- RuIr (P-6m2, hexagonal): r2SCAN density of states within about 0.2 eV of the Fermi energy 0.858 states/eV per atom
- (100)-oriented FeIr2 surface (C2/m, monoclinic), 14.0-Å-thick slab: r2SCAN (remark: not the ground state) density of states within about 0.2 eV of the Fermi energy 0.919 states/eV per atom, spin polarisation in the vicinity of the Fermi level 2.25 %, maximum local spin moment 3.200 Bohr magnetons
- purple plague (AuAl2) (Fm-3m, cubic), (311) slab, 12.7-Å-thick slab: vdW-DF2 density of states within about 0.2 eV of the Fermi energy 0.451 states/eV per atom
- (001)-oriented UWC2 surface (Pnma, orthorhombic), 11.0-Å-thick slab: r2SCAN density of states within about 0.2 eV of the Fermi energy 1.003 states/eV per atom
- (010)-oriented Zr6FeCo5 surface (Cmmm, orthorhombic), 13.3-Å-thick slab: PBEsol density of states within about 0.2 eV of the Fermi energy 0.870 states/eV per atom, spin polarisation in the vicinity of the Fermi level 12.58 %, maximum local spin moment 0.824 Bohr magnetons
- (110)-oriented ScZrRuFe surface (F-43m, cubic), 11.1-Å-thick slab: HSE03 density of states within about 0.2 eV of the Fermi energy 0.483 states/eV per atom, spin polarisation in the vicinity of the Fermi level -27.03 %, maximum local spin moment 2.819 Bohr magnetons
- (110)-oriented Pt4PdNi5 surface (P4/mmm, tetragonal), 7.6-Å-thick slab: r2SCAN density of states within about 0.2 eV of the Fermi energy 1.008 states/eV per atom, spin polarisation in the vicinity of the Fermi level -60.03 %, maximum local spin moment 1.132 Bohr magnetons
- Sr2IrO3, (100) slab, ~7 Å thick, indexed on the ordered crystal's axes, outermost Ir replaced by Co: PBEsol (remark: doubtful) density of states within about 0.2 eV of the Fermi energy 0.506 states/eV per atom, spin polarisation in the vicinity of the Fermi level -60.53 %
- BaSrMgIn (F-43m, cubic): r2SCAN density of states within about 0.2 eV of the Fermi energy 0.775 states/eV per atom, ⟨v_F⟩ 4.100 10⁵ m/s
- Y3Co2Sn3 (C2/m), (010) surface, 8.6 Å film: r2SCAN density of states within about 0.2 eV of the Fermi energy 0.789 states/eV per atom
- (311)-oriented fluorite-type NiSi2 surface, 19.5-Å-thick slab: HSE06 density of states within about 0.2 eV of the Fermi energy 0.184 states/eV per atom
- (001)-oriented Cu4MnTe4 surface (I-42m, tetragonal), 11.8-Å-thick slab: BEEF-vdW density of states within about 0.2 eV of the Fermi energy 0.465 states/eV per atom, spin polarisation in the vicinity of the Fermi level 41.99 %, maximum local spin moment 3.569 Bohr magnetons